[r2SCAN+rVV10] a-SiO2 with a low mass density, one Ne atom, at the transition state in the bottleneck of one simulation cell, centered 2.95 Å from the nearest atom of the unperturbed glass, shortest contact Ne···O 2.96 Å (remark: the glass is a bond-switching model; the top is approximate, as no saddle converged): harmonic wavenumber of the guest with the glass held still (highest mode) = 50 cm-1, harmonic wavenumber of the guest with the glass held still (2nd highest mode) = 30 cm-1
[DD-PBE0 on HSE06 geometries] 4H-silicon carbide (space group P63mc), P–vacancy complex (P(Si)–V(Si)), 4H polytype, charge -1, spin 1, on the hexagonal site of Si and the quasi-cubic site of Si, about Cs symmetry, nucleus: Si with 4 C at 1.82 to 1.92 Å, 3.68 Å from the atom with the most spin (remark: the isotropic part lacks core polarization): isotropic ²⁹Si hyperfine coupling a = 9.92 MHz, axial ²⁹Si hyperfine coupling b (A∥ = a + 2b) = 0.06 MHz
[HSE06 on r2SCAN geometries] amorphous In-Ga oxide (In:Ga = 3:1), O atom (bonded to 3 In and 1 Ga at 1.92 to 2.42 Å) (the higher in coupling of 2 such), defect-free, quenched sample 3 (remark: such values missed their lab check; a learned potential made the glass): quadrupole coupling C_Q of ¹⁷O = 5.05 MHz
[optB88-vdW//r2SCAN+rVV10] bare Mo(110) surface, trimethylgallium adsorbed on a full inhibitor layer of (dimethylamino)trimethylsilane (bound by SiMe3(NMe2) → SiC5H14N* + ½ H2; 2.0 per nm²), less one molecule per cell,, surface cell area 1.54 nm² (remark: not checked against measurements): molecular adsorption energy (negative if bound) = -1.68 eV
[rev-vdW-DF2] Rh adatom on O/Rh(211) at a precoverage of 7.5 O per nm², supercell area of 1.07 nm²: shortest bond from adsorbate Rh to surface Rh = 2.56 Å
[RPBE//r2SCAN+rVV10] Ni(111) slab, initially bare, with Cl surface coverage of 14.4 atoms per square nanometre, 0.62 nm² supercell (remark: a rebuilt layer, which a real surface needn't reach; its electronic state is in doubt; r2SCAN+rVV10 missed its lab check on level shifts): work function = 5.94 eV, change in work function from the unmodified surface = 1.02 eV
[LAK on r2SCAN geometries] amorphous InGaZnO4 of low density (5.24 g/cm³), In atom (neighbours O at 2.05, 2.10, 2.11, 2.13 and 2.14 Å; nearest metal In at 3.19 Å; 3.24 Å from the defect) at interstitial H (charge 0; as H on metal; nearest metals Zn at 1.8 Å, Ga at 3.1 Å, Zn at 3.2 Å, In at 3.2 Å and In at 3.3 Å) (remark: a learned potential made the glass; this form is never the stable one in HSE06): net s spin on the atom (in its PAW sphere) = -0.002 electrons, net p spin on the atom (in its PAW sphere) = -0.002 electrons, net d spin on the atom (in its PAW sphere) = 0.000 electrons
[transition-state theory on CCSD(T)//PBE0-D3(BJ) with Lindemann falloff] gas-phase reaction SiI3N(C(CH3)(NCH(CH3)2))(CH(CH3)2) → CH3CH(CH3)NC(CH3)NC(CH3)CH3 + SiHI3 (remark: the same calculation in ωB97M-V missed its lab check on main-group rates): log10 of the rate constant in s⁻¹ (300 °C, in 100 Pa of N2) = -6.5
[r2SCAN+rVV10] bare W(110), surface W atom (bonded to 10 W, and to 3 C of the adsorbate; 0.1 Å above the adsorbate-free surface's top heavy atom) beside intact adsorbed aniline, coverage 0.88 per nm²: shortest bond length W-W = 2.73 Å, longest bond length W-W = 3.18 Å, shortest bond length W-C (to the adsorbate) = 2.19 Å, longest bond length W-C (to the adsorbate) = 2.51 Å
[r2SCAN ΔSCF on r2SCAN+rVV10 geometries] Si0.5Ge0.5(100) with all dimers as OH–Si–Ge–H, alternating in orientation along the row, surface O atom (bonded to H and Si; level with the surface's top heavy atom; one of 4 alike) (remark: one random arrangement of the alloy): core-level O 1s binding energy (from the vacuum level, calibrated to one measured line) = 536.54 eV
[HSE] O vacancy with added H near the amorphous HfO2/amorphous InGaZn4O7 interface, 1.8 Å into the a-InGaZn4O7 from interface 1 (remark: one site in one model; a lower structure may be missing; the passivant doesn't stay bonded at the defect; not checked against measurements): binding energy (positive if bound) relative to a free H atom (Fermi level at the VBM of amorphous InGaZn4O7) = 5.18 eV, binding energy (positive if bound) relative to a free H atom (Fermi level at mid-gap of amorphous InGaZn4O7) = 3.95 eV, binding energy (positive if bound) relative to a free H atom (Fermi level at the CBM of amorphous InGaZn4O7) = 2.71 eV
[r²SCAN] silicon (space group Fd-3m), ordered substitutional alloy with O occupying 1/16 of the Si sites, neutral Imm2 Si15O cell, uniaxial tension along [111], other stress components relaxed (remark: the cell distorts with no load, and only one orientation of that was followed): true tensile stress (at 15% tensile strain) = 16.8 GPa, true tensile stress (at 17.5% tensile strain) = 17.5 GPa, true tensile stress (at 20% tensile strain) = 17.3 GPa, true tensile stress (at 22.5% tensile strain) = 15.3 GPa